Computed values

crystal	symmetry	case	functional	remark	result	expt.
hexagonal FeGe	P6/mmm	+3% biaxial strain in the (10-10) plane, other dimensions held	HISS	-	DOS within ~0.2 eV of EF 0.263 states/eV per atom; spin polarisation in the vicinity of the Fermi level 13.67 %; maximum local spin moment 3.026 μB; ΔE vs. the undeformed cell 19.82 meV per atom; average of the two in-plane principal stresses (tension taken as positive) 6.160 GPa	unstrained FeGe (hexagonal, P6/mmm): ordered moment = 1.67 μB (for Fe, 4.2 K)
MgLaCu2Al intermetallic	I-4m2	-	PBEsol+SOC	-	DOS within ~0.2 eV of EF 0.819 states/eV per atom	-
zirconium aluminum carbide Zr3AlC	Pm-3m	-	GGA-PBEsol	-	DOS within ~0.2 eV of EF 0.451 states/eV per atom; Voigt–Reuss–Hill shear modulus 85.29 GPa; Young's modulus (Voigt–Reuss–Hill average) 213.9 GPa; c11 297.5 GPa; c12 68.57 GPa; c44 69.94 GPa	-
CoTeI	Pmmn	uniaxial [100] strain of +0.8%	rVV10	-	DOS within ~0.2 eV of EF 0.517 states/eV per atom; ΔE vs. the undeformed cell 0.561 meV per atom; tension-positive uniaxial stress 0.819 GPa	-
AgSnBi intermetallic	F-43m	-	HSE	-	DOS within ~0.2 eV of EF 0.294 states/eV per atom; average vF 6.351 10⁵ m/s; c11 77.11 GPa; c12 48.18 GPa; c44 -2.50 GPa	-
Y6Al2N	Fm-3m	-	HSE	doubtful: the average over energy may be far from the value at the Fermi level itself, and can even change the other way	DOS within ~0.2 eV of EF 0.681 states/eV per atom	-
RuZn2Al6 intermetallic	P-62m	-	HSE	-	DOS within ~0.2 eV of EF 0.330 states/eV per atom	-
L12 VRh3	-	uniaxial [001] strain of -2.4%	r²SCAN	-	DOS within ~0.2 eV of EF 0.555 states/eV per atom; average vF 5.118 10⁵ m/s; ΔE vs. the undeformed cell 7.876 meV per atom; tension-positive uniaxial stress -7.831 GPa	-
hexagonal Sc3In	P63/mmc	-	HSE	-	DOS within ~0.2 eV of EF 1.230 states/eV per atom	-
Mg2YIr2 intermetallic	I4/mmm	-	r²SCAN	-	DOS within ~0.2 eV of EF 0.351 states/eV per atom	-
W2CuPd3 intermetallic	Pmm2	-	HSE	-	DOS within ~0.2 eV of EF 0.386 states/eV per atom	-
Tl4SbBi3	P-43m	using the In4SbBi3 cell parameters	GGA-PBEsol	-	DOS within ~0.2 eV of EF 0.162 states/eV per atom	-